- amorphous phase of InGaZnO₄ (270 K/ps quench), 9 non-hydroxyl O atoms (those within 4 Å of the defect) at interstitial H (charge -1; as a hydroxyl; nearest metals Ga at 2.2 Å, In at 2.6 Å, In at 2.6 Å, Zn at 2.9 Å and In at 3.4 Å): DFT-r2SCAN (remark: not checked against measurements; a learned potential made the glass; it may ionize in a larger cell; metals trap two of the electrons, and in HSE06 such forms are almost never as stable as charge +1; without the cell's charged background, about 0.2 eV higher per unit of positive charge) average initial-state O 1s core-level binding energy shift relative to the same atoms in the defect-free structure -0.16 eV